Calculated properties

The O–Ti complex (O_S–Ti_Mo) in molybdenite (MoS2) (P6_3/mmc) (2H polytype, at the measured lattice, charge -1, Cs symmetry, local vibrational mode: the 3rd highest of 3, mostly of atoms other than the defect's O, in a phonon gap) was studied in GGA-PBEsol (remark: its lab check passed, but had no case like this), where its harmonic wavenumber equals 259 cm-1.

Within rev-vdW-DF2, the band of the bend of CH bonded to two C and Ru (the 2nd highest in wavenumber of 6 such; one mode per cell) at the reacting site after the step RuCp2 → C10H9Ru* + H* (RuCp2 dissociates at a C-H bond of a ring) on Ru(0001) (clean) (1.0 nm² cell) (remark: such values missed their lab check in r2SCAN+rVV10; the product may have lower forms) is found to have a harmonic wavenumber of 1235 cm-1.

The band of the Hf-O stretch of OH bonded to two Hf (one mode per cell) at the reacting site after the step O-H* + MoO2Cl2 → O-MoO2Cl* + HCl on amorphous HfO2 with 6.7 OH per nm² (1.2 nm² cell) was studied in GGA-PBEsol (remark: such values missed their lab check in r2SCAN+rVV10; one small patch, and a learned potential made the glass; the product may have lower forms; less sure, as it couples to atoms that were held), where its harmonic wavenumber equals 519 cm-1.

Within r2SCAN meta-GGA, the B–In complex (B_Ga–In_Ga) in wurtzite GaN (charge +1, C1 symmetry, local vibrational mode: the 7th highest of 9, in a phonon gap) (remark: its lab check passed, but had no case like this) is found to have a harmonic wavenumber of 423 cm-1 and a harmonic vibrational frequency with the defect's ¹¹B replaced by ¹⁰B of 428 cm-1.

Within GGA-PBEsol, the band of the Ge-H stretch of GeH bonded to three Ge (5 modes per cell) at the reacting site before the step Ge-H* + MoO2Cl2 → Ge-MoO2Cl* + HCl on Ge(111):H with one H on every atop site (1.2 nm² cell) is found to have an intensity-weighted mean harmonic frequency of 1991 cm-1.

Within GGA-PBEsol, the band of the Mo-Cl stretch of Cl bonded to Mo (mixed with the skeletal bend at Mo bonded to Cl, two O and S; one mode per cell) at the reacting site after the step S-H* + MoO2Cl2 → S-MoO2Cl* + HCl on ZB ZnS(110) at a coverage of 1 H2S per top-layer Zn (2/3 as H2S*, 1/3 as SH* + H*) (1.2 nm² cell) (remark: the product may have lower forms) is found to have a harmonic wavenumber of 429 cm-1.

The band of the antisymmetric Si-O stretch of O bonded to two Si (one mode per cell) at the reacting site after the step O-H* + SiMe3(NEt2) → O-SiMe2(NEt2)* + CH4 on amorphous SiO2 with a surface OH density of 4.1 nm⁻² (1.5 nm² cell) was studied in GGA-PBEsol (remark: such values missed their lab check in r2SCAN+rVV10; one small patch, and a learned potential made the glass; the product may have lower forms), where its harmonic wavenumber equals 1107 cm-1.

The band of the C-H stretch of CH3 bonded to In and Mo (the lower in wavenumber of 2 such; one mode per cell) at the reacting site after the step InMe3 → InMe2* + Me* on Mo(110) (clean) (1.1 nm² cell) was studied in rev-vdW-DF2 (remark: such values missed their lab check in r2SCAN+rVV10; the product may have lower forms), where its harmonic wavenumber equals 2504 cm-1.

Within r²SCAN+rVV10, a gain peak (mostly the Ir-H stretch of IrH bonded to 9 Ir) in the infrared difference spectrum (after less before, reacting groups only, field normal to the surface, 20 cm-1 line width) of the step H2O → OH* + H* (H2O dissociates at a bond to H) on Ir(111) (clean) (1.0 nm² cell) (remark: such values missed their lab check in r2SCAN+rVV10; the product may have lower forms) is found to have a harmonic wavenumber of 2134 cm-1.

Within r²SCAN+rVV10, the band of the bend of SiH bonded to three Si (10 modes per cell) at the reacting site before the step Si-H* + Hf(MeCp)2Me(OMe) → Si-Hf(MeCp)2(OMe)* + CH4 on (2×1)-reconstructed Si(100) surface with each dimer atom capped by a single H (1.2 nm² cell) is found to have an intensity-weighted mean harmonic frequency of 618 cm-1 and a harmonic frequency with H replaced by D of 456 cm-1.

Within HSE06 at r²SCAN's lattice, the C–Sn complex (C_P–Sn_In) in zinc-blende InP (F-43m) (charge 0, C3v symmetry, local vibrational mode: the highest of 2, mainly a stretch of Sn-C) is found to have a harmonic mode frequency ω (64-site supercell, Brillouin zone sampled at one point) of 538 cm-1.

Within HSE06 at r²SCAN's lattice, the Si–vacancy complex (Si_Hf–v_Hf) in HfSiO4 (I4_1/amd) (charge -4, C2 symmetry, local vibrational mode: the 3rd highest of 3 found about its light atoms, in a phonon gap) (remark: its lab check passed, but had no case like this) is found to have a harmonic wavenumber of 747 cm-1.

Within rev-vdW-DF2, the band of the Si-Cl stretch of Cl bonded to Si (the lower in wavenumber of 2 such; one mode per cell) at the reacting site after the step O-Si(SiCl3)Cl2* + H2O → O-Si(SiCl3)Cl(OH)* + HCl (earlier: Si2Cl6 binds at O-H and loses Cl as HCl; SiCl3 = trichlorosilyl) on amorphous InGaZnO4 with a surface OH density of 6.9 nm⁻² (1.2 nm² cell) (remark: such values missed their lab check in r2SCAN+rVV10; one small patch, and a learned potential made the glass; the product may have lower forms) is found to have a harmonic wavenumber of 427 cm-1.

Within r²SCAN+rVV10, the band of the Al-Cl stretch of Cl bonded to Al and Mo (mixed with the antisymmetric Mo-Cl stretch of Cl bonded to Al and Mo; Al-Mo stretch of Mo bonded to four Al and four Cl; 3 modes per cell) at the reacting site before the step MoCl4* → MoCl3* + Cl* (earlier: MoCl5 dissociates at its bond to Cl) on bare Al(111) (1.1 nm² cell) (remark: such values missed their lab check in r2SCAN+rVV10) is found to have an intensity-weighted mean harmonic frequency of 324 cm-1.

Within rev-vdW-DF2, the band of the Si-O stretch of O bonded to two Al and Si (one mode per cell) at the reacting site after the step O-H* + Si(nPr)Cl3 → O-Si(nPr)Cl2* + HCl on hydroxylated α-Al2O3(0001), with 15.3 bridging OH per nm² (1.4 nm² cell) (remark: such values missed their lab check in r2SCAN+rVV10; the product may have lower forms) is found to have a harmonic wavenumber of 936 cm-1.

A H interstitial in cubic BAs (F-43m) (charge 0, C3v symmetry, local vibrational mode: the highest of 4, mainly a stretch of B-H) was studied in RPBE at r²SCAN's lattice (remark: rough, as the stretch pulls hard on its neighbours), where its harmonic mode frequency ω (64-site supercell, Brillouin zone sampled at one point) equals 2384 cm-1.